Simulation summary

[r2SCAN+rVV10] orthorhombic Os2SnGe2 (Pbcn, #60): density = 12.99 g/cm³, energy above competing phases = 93 meV/atom, cohesive energy = 5.71 eV/atom
[r²SCAN] hexagonal ThHg3 (P63/mmc, #194): density = 13.92 g/cm³, energy above competing phases = -34 meV/atom, cohesive energy = 2.14 eV/atom, states at Fermi level = 0.52 per eV per atom; vs measured: ThHg3 (Ni3Sn type, P63/mmc): density 14.39 g/cm³ (calculated from X-ray lattice parameters)